compound; space group; theory; remark; energy of mixing from CsHgSbSe3 and CsHgSbS3 in the Cmc21 structure [meV/atom]
CsHgSbSe2S; Cmc21; PET-OMat-S (machine-learned potential); doubtful: the cell and its end members may not have kept one structure; 8.715
Cs2Hg2Sb2SeS5; Cm; DFT (LDA); doubtful: the cell and its end members may not have kept one structure; 10.37